Formula; Symmetry; Case; Method; Result; expt.
MnNi5Sb; P4/mmm; neutral antimony vacancy defect (Vac(Sb)), 28-atom cell; PBEsol+DMFT; "max. long-lived d moment (PM state) 3.468 Bohr magnetons; largest instantaneous d-shell magnetic moment 3.643 Bohr magnetons"; -
In4S2Se3Te; Pm; sheet, 2 layers; r2SCAN+D3(BJ); cleavage energy E_cl 0.29 J/m2; -
BiPSr2Zn; P21/m; (010) facet, 4.5 Å film; r2SCAN+SOC; E_vac − E_VBM 4.02 eV; -
BeMgTe4Zn2; P3m1; -; MACE-MPA-0 (machine-learned potential); lowest zone-center optical phonon frequency (negative if imaginary) 32.90 cm⁻¹; -
GaAlS3; R32; neutral Ga vacancy, 40-atom cell; WC; "calculated largest energy gap near the Fermi level 1.308 eV; calculated HOMO-LUMO energy gap ΔE_HL 0.000 eV"; -
Ca3Y; P4/nmm; -; HISS; calculated band gap 0.00 eV; -
Cu4InPd7; P-1; (001) facet, 13.2 Å film; r2SCAN; electron work function 4.87 eV; -
tetragonal diplatinum silicide; -; substitutional zinc on the platinum site (Zn(Pt)), 6.25% Zn; r2SCAN-L; density of states within about 0.4 eV of the Fermi energy 0.327 states/eV per atom; -
Ba7Al13; P-3m1; Hg substituting for Al (11-fold site), 1 in 26; r2SCAN; substitutional energy -0.15 eV; -
CrZnSF5; P1; -; r2SCAN; "calculated largest energy gap near the Fermi level 1.449 eV; calculated HOMO-LUMO energy gap ΔE_HL 1.449 eV"; -
Th3P4-type As4Np3; -; -; r2SCAN; "density of states within about 0.4 eV of the Fermi energy 0.720 states/eV per atom; spin polarisation near the Fermi level 71.80 %; largest single-site spin moment (m_max) 3.189 Bohr magnetons"; ordered moment = 1.74 μB (Th3P4 type, for Np)
FeZn4Zr5; P4/mmm; -; r2SCAN+rVV10; "density of states within about 0.2 eV of the Fermi energy 0.403 states/eV per atom; spin polarisation near the Fermi level 10.61 %; largest single-site spin moment (m_max) 1.758 Bohr magnetons"; -